Within DFT (r2SCAN), an O atom (bonded to 1 In, 1 Ga and 1 Zn; 2.95 Å from the defect) at an O vacancy holding two H (charge 0; as two H on metals; the missing O was bonded to 2 Ga and 2 Zn; nearest metals Ga at 1.8 Å, Zn at 2.1 Å, Ga at 2.7 Å, Zn at 2.7 Å and Zn at 3.6 Å) in low-density a-InGaZnO4 (ρ = 5.24 g/cm³) (remark: not checked against measurements; a learned potential made the glass; includes a lasting rearrangement of the glass; with the core hole its sign may differ) is found to have an initial-state O 1s binding-energy shift (relative to its element's mean in the defect-free film) of -0.72 eV and an initial-state O 1s binding-energy shift (relative to the same atom without the defect) of -0.38 eV.